DFT results

Q: What does r2SCAN with semicore states give for an O atom (bonded to 1 In and 2 Ga at 1.93 to 2.18 Å) in a-InGaZnO₄ obtained at a quenching rate of 270 K ps⁻¹ (pristine, quenched model 1) (remark: such values missed their lab check; a learned potential made the glass)?
A: The quadrupole coupling C_Q of ¹⁷O is 4.33 MHz.